Calculated properties

Calculations on HoRuGe (Pnma, No. 62) with DFT-r2SCAN yield a mean Ho Bader volume of 15.8 Å3, a mean Ru Bader volume of 20.8 Å3 and a mean Ge Bader volume of 18.4 Å3.